First-principles data

Compound	Symmetry	Theory	Result
Hf<sub>4</sub>Fe<sub>2</sub>Bi<sub>5</sub>	P2/m, no. 10	r2SCAN+rVV10	states at the Fermi level per eV per atom of its element (Hf 5d) 0.42; states at the Fermi level per eV per atom of its element (Fe 3d) 0.55; states at the Fermi level per eV per atom of its element (Bi 6s) 0.026; states at the Fermi level per eV per atom of its element (Bi 6p) 0.42
VCr4Ga	C2/m	DFT (r2SCAN)	states at the Fermi level per eV per atom of its element (V 3d) 0.70; states at the Fermi level per eV per atom of its element (Cr 3d) 0.34; states at the Fermi level per eV per atom of its element (Ga 4s) 0.015; states at the Fermi level per eV per atom of its element (Ga 4p) 0.16
TaCo<sub>4</sub>Ir	F-43m, no. 216	DFT (r2SCAN)	states at the Fermi level per eV per atom of its element (Ta 5d) 0.54; states at the Fermi level per eV per atom of its element (Co 3d) 0.98; states at the Fermi level per eV per atom of its element (Ir 5d) 0.38
TaV<sub>2</sub>Pd<sub>8</sub>	C2/m, no. 12	DFT (r2SCAN)	states at the Fermi level per eV per atom of its element (Ta 5d) 0.75; states at the Fermi level per eV per atom of its element (V 3d) 1.67; states at the Fermi level per eV per atom of its element (Pd 4d) 0.33
Hf<sub>6</sub>RhSb<sub>2</sub>	P-62m, no. 189	DFT (r2SCAN)	states at the Fermi level per eV per atom of its element (Hf 5d) 0.63; states at the Fermi level per eV per atom of its element (Rh 4d) 0.27; states at the Fermi level per eV per atom of its element (Sb 5s) 0.006; states at the Fermi level per eV per atom of its element (Sb 5p) 0.044
CaNiCu	Cm	DFT (r2SCAN)	states at the Fermi level per eV per atom of its element (Ca 3d) 0.27; states at the Fermi level per eV per atom of its element (Ni 3d) 0.64; states at the Fermi level per eV per atom of its element (Cu 3d) 0.082
LiAg<sub>2</sub>Ge	Fm-3m, no. 225	DFT (r2SCAN)	states at the Fermi level per eV per atom of its element (Ag 4d) 0.064; states at the Fermi level per eV per atom of its element (Ge 4s) 0.060; states at the Fermi level per eV per atom of its element (Ge 4p) 0.57
ZrCo<sub>4</sub>In	F-43m, no. 216	DFT (r2SCAN)	states at the Fermi level per eV per atom of its element (Zr 4d) 0.76; states at the Fermi level per eV per atom of its element (Co 3d) 1.53; states at the Fermi level per eV per atom of its element (In 5s) 0.034; states at the Fermi level per eV per atom of its element (In 5p) 0.70
Pd<sub>3</sub>AuGa	P-1, no. 2	DFT (r2SCAN)	states at the Fermi level per eV per atom of its element (Pd 4d) 0.33; states at the Fermi level per eV per atom of its element (Au 5d) 0.13; states at the Fermi level per eV per atom of its element (Ga 4s) 0.11; states at the Fermi level per eV per atom of its element (Ga 4p) 0.37
Fe<sub>2</sub>VGa	P4/mmm, no. 123	DFT (r2SCAN)	states at the Fermi level per eV per atom of its element (Fe 3d) 0.56; states at the Fermi level per eV per atom of its element (V 3d) 0.28; states at the Fermi level per eV per atom of its element (Ga 4s) 0.007; states at the Fermi level per eV per atom of its element (Ga 4p) 0.053
V<sub>3</sub>ZnN	Cmcm, no. 63	DFT (r2SCAN)	states at the Fermi level per eV per atom of its element (V 3d) 0.62; states at the Fermi level per eV per atom of its element (Zn 3d) 0.013; states at the Fermi level per eV per atom of its element (N 2p) 0.028
Ba<sub>2</sub>Ag<sub>3</sub>InAl<sub>4</sub>	P-4m2, no. 115	DFT (r2SCAN)	states at the Fermi level per eV per atom of its element (Ba 5d) 0.69; states at the Fermi level per eV per atom of its element (Ag 4d) 0.066; states at the Fermi level per eV per atom of its element (In 5s) 0.034; states at the Fermi level per eV per atom of its element (In 5p) 0.26; states at the Fermi level per eV per atom of its element (Al 3p) 0.65